Calculated properties

ScTi2Ir9 (P4/mmm)
functional: GGA-PBEsol
density of states within about 0.4 eV of the Fermi energy: 0.831 states/eV per atom

PtNi₂Cu₃Al₆ (Fmm2)
functional: HSE
density of states within about 0.4 eV of the Fermi energy: 0.184 states/eV per atom

Ba₂GeNAs (P2₁/m), (010)-oriented surface, 6.3 Å film
functional: HSE
computed minimum direct band gap: 0.764 eV

Ag₂Hg₆BiSbO₁₂ (R-3)
functional: r²SCAN
formation energy from the elements: -0.64 eV atom⁻¹